First-principles data

Q: What does r2SCAN+rVV10//rev-vdW-DF2 give for the decomposition of surface-bound CH2CO to surface-bound CH2C and oxygen adatom on Mo(110) (remark: not checked against measurements)?
A: The ΔE_r (each adsorbed species calculated separately) is -1.73 eV.

Q: What does rev-vdW-DF2//r2SCAN+rVV10 give for the reaction Mo(CO)6 → MoC6O6(NH2)* (in which the surface's Si-N bond parts, with what it took from the surface in brackets) at a full inhibitor layer of butanal (bound by butanal → C4H8O*; 0.9 per nm²) on amorphous Si3N4 with 4.3 NH2 and 4.3 NH per nm² (1.16 nm² cell) (remark: not checked against measurements; its edge-sharing tetrahedra may be unusually reactive; one patch of a glass that a learned potential made; the slab has a lower form)?
A: The energy change of reaction from isolated reactants to adsorbed products is -0.37 eV.

Q: What does r2SCAN+rVV10 give for the reaction nPrCOOH → C4H7O2* + H* (by O-H scission, opening one of the surface's Si-O bonds; nPrCOOH = butanoic acid) on amorphous SiO2 surface bearing 4.1 OH groups per nm² (1.45 nm² surface unit cell) (remark: not checked against measurements; one patch of a glass that a learned potential made; the slab has a lower form)?
A: The energy change of reaction from isolated reactants to adsorbed products is -0.87 eV.

Task: estimate the optB88-vdW//rev-vdW-DF2 result for the reaction cyclo[C(CHCH)CCHCHCH]* → cyclo[C(CCH)CCHCHCH]* + H* on Rh(211) (remark: not checked against measurements).
Answer: ΔE_r (each adsorbed species calculated separately) -0.14 eV

Task: estimate the r2SCAN+rVV10//rev-vdW-DF2 result for the decomposition of surface-bound CH3C(CH)OH to surface-bound CH3C(CH)O and hydrogen adatom on Ru(10-15) (remark: not checked against measurements).
Answer: ΔE_r (each adsorbed species calculated separately) -0.77 eV

Q: What does optB88-vdW//rev-vdW-DF2 give for the reaction Ti(NH3)F3* → TiF3* + NH3* on N/Ti-terminated TiN(100) (remark: this method puts whole depositions too far uphill)?
A: The ΔE_r (each adsorbed species calculated separately) is 0.35 eV.

Q: What does optB88-vdW//r2SCAN+rVV10 give for the reaction HfCpCl3 → Hf(C5H5)Cl2* + Cl* (HfCpCl3 = trichloro(cyclopentadienyl)hafnium) at a full inhibitor layer of acetylacetone (enol) (bound by Hacac → C5H7O2* + ½ H2; 2.7 per nm²) on clean (110) facet of W (1.48 nm² surface unit cell) (remark: not checked against measurements)?
A: The energy change of reaction from isolated reactants to adsorbed products is 1.08 eV.